Compound & Theory & Remark & Thermochemical threshold at 0 K [eV] \\
\hline
e + BiF → Bi+ + F- + e (ion-pair production, gas phase) & CCSD(T)//ωB97X-D3(BJ) & not checked against measurements; an atom's spin-orbit lowering may be too small & 7.82 \\
gas-phase dissociative attachment (e + S(OH)$_2$ → OH⁻ + S(OH)) & r2SCAN-D4//ωB97X-D3(BJ) & not checked against measurements & 1.42 \\
reaction MoCl$_4$I(g) + e⁻ → MoCl$_3$I⁺(g) + Cl⁻(g) + e⁻ & PBE0-D3(BJ)//ωB97X-D3(BJ) & not checked against measurements & 6.89 \\
C⁺ production in the gas phase through e⁻ + CF → C⁺ + F + 2e⁻ & r2SCAN-D4//ωB97X-D3(BJ) & not checked against measurements & 17.41 \\
gas-phase ion-pair formation e⁻ + Rh(EtCp)(CO) → Rh(EtCp)⁻ + CO⁺ + e⁻ & r2SCAN-D4//ωB97X-D3(BJ) & not checked against measurements; a ground state's spin is unsure & 15.48 \\
the gas-phase dissociative electron attachment e⁻ + SiF3(OiPr) → SiF3⁻ + OiPr & PBE0-D3(BJ)//ωB97X-D3(BJ) & not checked against measurements & 2.90 \\
the gas-phase dissociative ionization e⁻ + Ru(CO)4(NH3) → Ru(CO)3(NH3)⁺ + CO + 2 e⁻ & PBE0-D3(BJ)//ωB97X-D3(BJ) & not checked against measurements & 8.02 \\
reaction RuH$_2$(PF$_3$)$_3$(g) + e⁻ → RuH$_2$(PF$_3$)$_2$⁻(g) + PF$_3$(g) & r2SCAN-D4//ωB97X-D3(BJ) & not checked against measurements & -0.16 \\
gas-phase ion-pair formation e⁻ + HfH(NMe2) → Hf(NMe2)⁺ + H⁻ + e⁻ & PBE0-D3(BJ)//ωB97X-D3(BJ) & not checked against measurements; the spin-orbit correction may lower a closed shell slightly too much & 8.17 \\
reaction AlF$_2$Br(g) + e⁻ → AlF$_2$⁺(g) + Br⁻(g) + e⁻ & PBE0-D3(BJ)//ωB97X-D3(BJ) & not checked against measurements & 9.71 \\
the gas-phase dissociative ionization e⁻ + MoO2MeCl → MoO2Me⁺ + Cl + 2 e⁻ & PBE0-D3(BJ)//ωB97X-D3(BJ) & not checked against measurements & 13.09 \\
gas-phase dissociative electron attachment e⁻ + GaMe2(OtBu) → GaMe(OtBu)⁻ + CH3 & PBE0-D3(BJ)//ωB97X-D3(BJ) & not checked against measurements & 1.71 \\
the gas-phase ion-pair formation e⁻ + TiHF → TiH⁺ + F⁻ + e⁻ & ωB97M-V//ωB97X-D3(BJ) & not checked against measurements & 9.49 \\
gas-phase dissociative electron attachment e⁻ + FeCpCl(CO)2 → FeCpCl(CO)⁻ + CO & r2SCAN-D4//ωB97X-D3(BJ) & not checked against measurements; a ground state's spin is unsure & -0.22 \\
gas-phase dissociative electron attachment e⁻ + RuCp(SiH3)(CO) → RuCp(CO)⁻ + SiH3 & PBE0-D3(BJ)//ωB97X-D3(BJ) & not checked against measurements & 2.20 \\
the gas-phase dissociative ionization e⁻ + Mg(NMe2)2 → Mg(NMe2)⁺ + NMe2 + 2 e⁻ & PBE0-D3(BJ)//ωB97X-D3(BJ) & not checked against measurements; a ground state's spin is unsure & 9.41 \\
the gas-phase dissociative electron attachment e⁻ + ZrF2(NH2) → ZrF2 + NH2⁻ & ωB97M-V//ωB97X-D3(BJ) & not checked against measurements; a ground state's spin is unsure & 3.95 \\
gas-phase dissociative ionization e⁻ + GaCl2(SMe) → GaCl(SMe) + Cl⁺ + 2 e⁻ & B2GP-PLYP-D3(BJ)//ωB97X-D3(BJ) & not checked against measurements & 17.09 \\
RuCl(NH2) + Cl⁺ + 2e⁻ channel in the electron ionization of gas-phase RuCl2(NH2) & r2SCAN-D4//ωB97X-D3(BJ) & not checked against measurements & 16.34 \\
dissociative (e,2e) reaction of gas-phase TiCl$_4$ leading to neutral TiCl$_3$ and the Cl⁺ ion & CCSD(T)//ωB97X-D3(BJ) & not checked against measurements; some of this molecule's thresholds have a large triples correction & 16.86 \\
dissociative (e,2e) reaction of gas-phase WO$_2$H$_2$ leading to neutral WO$_2$H and the H⁺ ion & PBE0-D3(BJ)//ωB97X-D3(BJ) & not checked against measurements & 16.98 \\
the gas-phase dissociative electron attachment e⁻ + Ti(NEtMe)4 → Ti(NEtMe)3 + NEtMe⁻ & B2GP-PLYP-D3(BJ)//ωB97X-D3(BJ) & not checked against measurements & 3.07 \\
gas-phase dissociative ionization e⁻ + SnMe2F2 → SnMeF2⁺ + CH3 + 2 e⁻ & r2SCAN-D4//ωB97X-D3(BJ) & not checked against measurements & 11.06 \\
gas-phase ion-pair formation e⁻ + Ru(EtCp)Et → RuEt⁺ (rearranged) + EtCp⁻ + e⁻ & r2SCAN-D4//ωB97X-D3(BJ) & not checked against measurements & 9.29 \\